First-principles data

We ran r²SCAN on FeRuSi2 (P4/mmm) (remark: The state that began with all its spins parallel lies 14 meV per spin above this order in r2SCAN, which is far less than in the model. So its spins don't follow the model, and none of these values can be relied on) and found that its Curie–Weiss θ is -115 K.

When CeAuI6 (P-1) is calculated with r2SCAN+rVV10, the net magnetization is 0.0 μ_B/atom.

When Mn3O2F4 (P-1) is calculated with r2SCAN+U shifted to the HSE06 gap, the coefficient of direct absorption for 589 nm light is 21 per μm.

We ran optB88-vdW on CdSb (Pbca) and found that its enthalpy of formation is 0.0 eV per atom. Experimentally, CdSb (Pbca) has a formation enthalpy of -14.4 kJ/mol (298 K).

We ran HSE06+SOC on SrCa2Te3 (P-3m1) and found that its Seebeck coefficient α at 900 K without doping is -294 μV/K.

We ran r²SCAN on Hf3Zr3FeAl2 (P-62m) and found that its mean combined spin moment of each Fe atom and the polarization it induces is 0.76 Bohr magnetons.

When Ag3F4 (P63/m) is calculated with r²SCAN, the Curie point Tc is 90 K.

When Ba2LaAlS5 (Cmc21) is calculated with r2SCAN+rVV10, the Al a-axis RMS displacement at 298 K is 0.093 Å, the rms displacement of Al along the b axis at 298 K is 0.101 Å, the r.m.s. amplitude of thermal vibration of Al along the c-axis at T = 298 K is 0.106 Å, the S a-axis RMS displacement at 298 K is 0.095 Å, the rms displacement of S along the b axis at 298 K is 0.109 Å and the r.m.s. amplitude of thermal vibration of S along the c-axis at T = 298 K is 0.107 Å.

We ran r²SCAN on Na2FeO3 (P-1) and found that its Néel point is 159 K, its mean-field critical temperature is 379 K, its Curie–Weiss θ is -408 K, its total magnon bandwidth W_mag is 50 meV and its highest magnon speed is 18 km/s.

We ran HSE on Sr2NiNbO6 (C2/m) and found that its computed band-gap energy is 0.2 eV.

We ran r2SCAN+SOC on FePd5Zn4 (P4/mmm) and found that its MAE/V is -0.41 MJ/m³ and its MAE is -0.36 meV per magnetic atom.

When Ge3Te2Se (P-3m1) is calculated with r2SCAN+SOC (remark: The undoped crystal's own electrons and holes change the coefficient by 10 μV/K or more up to 10¹⁸ per cm³ at 300 K, up to 10¹⁹ at 600 K and up to 10²⁰ at 900 K, and the second set's often at heavier doping and lower temperature too. Those values hang on the gap, and on giving electrons and holes the same relaxation time. r2SCAN usually makes a gap too narrow. HSE06 gives these bands a gap of 0.29 eV), the intrinsic thermopower at 900 K with a scattering rate proportional to the density of states is 60 μV/K.

When Cu6InO8Cl (Fm-3m) is calculated with r²SCAN, the Curie–Weiss θ is 87 K.

We ran r2SCAN with HSE06 band edges on the point defect Ba(i) in Ruddlesden-Popper Ba2SnO4 (growth conditions most conducive to defect formation) (remark: further charges may be stable) and found that its defect formation enthalpy with the Fermi energy at midgap is 3.33 eV.

We ran r²SCAN on Y2MgMnC (P4/mmm) (remark: With all its spins parallel, the crystal lies 181 meV per spin above this order in r2SCAN, which is far more than in the model. So its spins don't follow the model, and none of these values can be relied on) and found that its mean spins by Hirshfeld partitioning (Mn) is 3.37 μB.

When Nb3Co8Al (R3m) is calculated with r2SCAN+SOC, the MAE/V is -0.012 MJ/m³ and the MAE is -0.0015 meV per magnetic atom.